Formula, Symmetry, System, Theory, abs. coeff. (500 nm) [per μm], Theoretical maximum solar cell efficiency for a film 500 nm thick [%], ε∞ (IPA)
bismuth magnesium gallium sulfide (BiMg₂GaS₅), "P3m1, no. 156", "gap: HSE06, wavelength: 500, thickness: 500", r2SCAN with independent particles and HSE06's gap, 1.03, 13.7, 6.76